Calculated properties

Ba2ZrTiO6 (P4/mmm), -2.25% biaxial strain in the (001) plane, other dimensions held | optB88-vdW | CBM effective mass 0.62 mₑ